First-principles data

pristine (010) facet of Pnma NiSi (smallest lattice constant b), Si atom (in FSi; bonded to F, and to Ni and 2 Si of the surface) of reacted SiF2 (split into FSi (on Ni and Si) and F (on Si)), θ = 0.89 nm⁻² by PBEsol ΔSCF on r²SCAN+rVV10 geometries (remark: its lab check passed, but had no case like this; the thin slab distorts; the surface is metastable, as it has a lower form; other products may be lower) => Si 2p3/2 core-level binding energy (CLBE, Fermi-level reference, aligned to one measured peak) 100.10 eV, Si 2p3/2 binding energy shift relative to the substrate peak 0.33 eV
Si(100)-(2×1), with one OH and one H on each dimer, and every OH on the same side of the row, surface Si atom (bonded to H and 2 Si, and to C of the adsorbate; 1.4 Å below the adsorbate-free surface's top heavy atom) beside reacted CF3COOH (inserted into a surface Si-Si bond), coverage 0.85 per nm² by PBEsol ΔSCF on r²SCAN+rVV10 geometries (remark: other products may be lower) => silicon 2p3/2 ionisation energy referred to the adsorbate-free surface's vacuum level after calibration against a single measured line 104.25 eV, Si 2p3/2 binding energy shift relative to the substrate peak 0.54 eV
fluorinated monoclinic HfO2(-111), with 18.3 F per nm², Si atom (bonded to 3 C and Cl) of intact adsorbed SiMe3Cl, coverage 0.76 per nm² by HSE06 ΔSCF on r²SCAN+rVV10 geometries (remark: its lab check passed, but had no case like this; the surface is metastable, as it has a lower form; a bond of the surface opens) => silicon 2p3/2 ionisation energy referred to the adsorbate-free surface's vacuum level after calibration against a single measured line 108.19 eV
gaseous tetraethoxysilane (Si(OEt)4), Si atom (bonded to 4 O), isolated molecular species by HSE06 ΔSCF on r²SCAN+rVV10 geometries => Si 2p3/2 binding energy (referenced to the vacuum level, calibrated to one measured line) 107.55 eV, ΔEB(Si 2p3/2) relative to Si bound to 4 H in SiH₄(g) 0.45 eV
adsorbate-free CoSi₂(111) cut to expose an intact Si-Co-Si sandwich layer, surface Si atom (bonded to 3 Co and 3 Si, and to N of the adsorbate; level with the adsorbate-free surface's top heavy atom) beside intact adsorbed tBuNH2, θ = 0.91 nm⁻² by PBEsol ΔSCF on r²SCAN+rVV10 geometries (remark: its lab check passed, but had no case like this) => Si 2p3/2 core-level binding energy (CLBE, Fermi-level reference, aligned to one measured peak) 99.67 eV, Si 2p3/2 binding energy shift relative to the substrate peak 0.09 eV
clean C54 TiSi₂(001) surface, surface Si atom (bonded to H, 2 Si and 4 Ti; level with the adsorbate-free surface's top heavy atom) beside reacted GeH4 (split into GeH3 (on Si and Ti) and H (on Si and Ti)), θ = 0.64 nm⁻² by RPBE ΔSCF on r²SCAN+rVV10 geometries (remark: its lab check passed, but had no case like this; the thin slab distorts; the surface is metastable, as it has a lower form; other products may be lower) => Si 2p3/2 core-level binding energy (CLBE, Fermi-level reference, aligned to one measured peak) 99.55 eV, Si 2p3/2 binding energy shift relative to the substrate peak 0.47 eV
dried amorphous SiO2, with strained, exposed Si and 1.4 free OH per nm², Si atom (in SiH3; bonded to 3 H, and to O of the surface) of reacted trisilylamine (split into H6NSi2 (on Si) and SiH3 (on O)), coverage 0.69 per nm² by r²SCAN ΔSCF on r²SCAN+rVV10 geometries (remark: its lab check passed, but had no case like this; one small patch, and a learned potential made the glass; the surface is metastable, as it has a lower form; other products may be lower) => silicon 2p3/2 ionisation energy referred to the adsorbate-free surface's vacuum level after calibration against a single measured line 107.25 eV, Si 2p3/2 binding energy shift relative to the substrate peak -1.56 eV, Si 2p3/2 core-level shift excluding final-state screening, relative to the same line of the substrate -1.35 eV, final-state contribution to the Si 2p3/2 core-level shift relative to the substrate peak -0.21 eV
β-Si3N4(0001) with 6.0 NH2 and 6.0 NH per nm², surface Si atom (bonded to 3 N, and to F of the adsorbate; 1.5 Å below the adsorbate-free surface's top heavy atom) beside reacted MoF6 (split into F5H2MoN (with NH2 from the slab, with no bond to the surface) and F (on Si)), coverage 0.67 per nm² by PBEsol ΔSCF on r²SCAN+rVV10 geometries (remark: its lab check passed, but had no case like this; other products may be lower) => silicon 2p3/2 ionisation energy referred to the adsorbate-free surface's vacuum level after calibration against a single measured line 105.13 eV, Si 2p3/2 binding energy shift relative to the substrate peak 0.58 eV
Mo(110), with half a layer of O in threefold hollows (2×1), Si atom (in Cl4Si2; bonded to 2 Cl and Si, and to O of the surface; one of 2 alike) of reacted Si2Cl6 (split into Cl4Si2 (on O) and 2 × Cl (on Mo)), coverage 0.89 per nm² by PBEsol ΔSCF on r²SCAN+rVV10 geometries (remark: its lab check passed, but had no case like this; other products may be lower) => Si 2p3/2 core-level binding energy (CLBE, Fermi-level reference, aligned to one measured peak) 102.42 eV
Rh(111) (clean surface), Si atom (in CH3Cl2Si; bonded to C and 2 Cl, and to Rh of the surface) of reacted SiMeCl3 (split into CH3Cl2Si (on Rh) and Cl (on Rh)), θ = 1.01 nm⁻² by RPBE ΔSCF on r²SCAN+rVV10 geometries (remark: its lab check passed, but had no case like this; other products may be lower) => Si 2p3/2 core-level binding energy (CLBE, Fermi-level reference, aligned to one measured peak) 100.86 eV
gaseous trisilylamine (SiH3(NSi2H6)), Si atom (bonded to 3 H and N; one of 3 alike), isolated molecule by PBEsol ΔSCF on r²SCAN+rVV10 geometries => Si 2p3/2 binding energy (referenced to the vacuum level, calibrated to one measured line) 107.11 eV, ΔEB(Si 2p3/2) relative to Si bound to 4 H in SiH₄(g) 0.01 eV
Ru(0001) (clean surface), Si atom (in C3H9Si; bonded to 3 C, and to 3 Ru of the surface) of reacted SiHMe3 (split into C3H9Si (on Ru) and H (on Ru)), θ = 0.99 nm⁻² by PBEsol ΔSCF on r²SCAN+rVV10 geometries (remark: its lab check passed, but had no case like this; other products may be lower) => Si 2p3/2 core-level binding energy (CLBE, Fermi-level reference, aligned to one measured peak) 99.70 eV
gaseous neopentasilane (Si5H12), Si atom (bonded to 4 Si), isolated molecular species by r²SCAN ΔSCF on r²SCAN+rVV10 geometries => Si 2p3/2 binding energy (referenced to the vacuum level, calibrated to one measured line) 105.53 eV, ΔEB(Si 2p3/2) relative to Si bound to 4 H in SiH₄(g) -1.57 eV, Si 2p3/2 initial-state shift vs. Si bound to 4 H in SiH₄(g) 0.00 eV, final-state term of ΔBE(Si 2p3/2) vs. gas-phase SiH₄ (reference Si bonded to 4 H) -1.57 eV
Ir(111) (clean surface), Si atom (bonded to H and 3 Cl, and to Ir of the surface) of intact adsorbed SiHCl3, θ = 0.98 nm⁻² by r²SCAN ΔSCF on r²SCAN+rVV10 geometries (remark: its lab check passed, but had no case like this; partly dissociated, with a bond stretched by over 18%; at best metastable, as a reacted form is lower) => Si 2p3/2 core-level binding energy (CLBE, Fermi-level reference, aligned to one measured peak) 100.93 eV
W(110) (clean surface), Si atom (bonded to O and 3 C) of intact adsorbed SiMe3(OMe), θ = 0.88 nm⁻² by r²SCAN ΔSCF on r²SCAN+rVV10 geometries (remark: its lab check passed, but had no case like this; the hole is probably overscreened in this small cell) => Si 2p3/2 core-level binding energy (CLBE, Fermi-level reference, aligned to one measured peak) 101.64 eV
TiN(111) covered by 2/3 ML O + 1/3 ML OH, both on the N sites that continue the bulk lattice, Si atom (in C7H18NSi, which has no bond to the surface; bonded to N and 3 C) of reacted trimethyl(pyrrolidino)silane (turned into C7H18NSi (with H from the slab, with no bond to the surface)), θ = 1.08 nm⁻² by r²SCAN ΔSCF on r²SCAN+rVV10 geometries (remark: its lab check passed, but had no case like this; an idealized termination; other products may be lower; the hole is probably overscreened in this small cell; a charge-transfer final state, so the main line may lie higher) => Si 2p3/2 core-level binding energy (CLBE, Fermi-level reference, aligned to one measured peak) 103.01 eV
bare, unpassivated (110) NiAl, Si atom (in H7NSi3; bonded to 2 H and N, and to Ni of the surface) of reacted trisilylamine (split into H7NSi3 (on Al and Ni) and 2 × H (on Ni)), θ = 1.08 nm⁻² by r²SCAN ΔSCF on r²SCAN+rVV10 geometries (remark: its lab check passed, but had no case like this; other products may be lower) => Si 2p3/2 core-level binding energy (CLBE, Fermi-level reference, aligned to one measured peak) 100.26 eV
Si0.5Ge0.5(100)-(2×1), with one H on each dimer atom, surface Si atom (bonded to H, Si and Ge, and to C of the adsorbate; 0.1 Å above the adsorbate-free surface's top heavy atom) beside reacted CO (inserted into a surface Ge-Si bond), coverage 0.82 per nm² by HSE06 ΔSCF on r²SCAN+rVV10 geometries (remark: one random arrangement of the alloy; other products may be lower) => silicon 2p3/2 ionisation energy referred to the adsorbate-free surface's vacuum level after calibration against a single measured line 104.25 eV, Si 2p3/2 binding energy shift relative to the substrate peak 0.25 eV
Cu(111) (clean surface), Si atom (bonded to 3 H and Cl, and to 2 Cu of the surface) of intact adsorbed SiH3Cl, θ = 1.14 nm⁻² by RPBE ΔSCF on r²SCAN+rVV10 geometries (remark: its lab check passed, but had no case like this; at best metastable, as a reacted form is lower) => Si 2p3/2 core-level binding energy (CLBE, Fermi-level reference, aligned to one measured peak) 100.78 eV
amorphous Si2N2O with 1.7 NH2, 3.4 OH and 3.4 NH per nm², surface Si atom (bonded to O and 2 N, and to O of the adsorbate; 2.1 Å below the adsorbate-free surface's top heavy atom) beside reacted MeCHO (turned into C2H6NO (with NH2 from the slab, on Si)), θ = 0.85 nm⁻² by PBEsol ΔSCF on r²SCAN+rVV10 geometries (remark: its lab check passed, but had no case like this; one small patch, and a learned potential made the glass; the surface is metastable, as it has a lower form; other products may be lower) => silicon 2p3/2 ionisation energy referred to the adsorbate-free surface's vacuum level after calibration against a single measured line 107.04 eV, Si 2p3/2 binding energy shift relative to the substrate peak 0.58 eV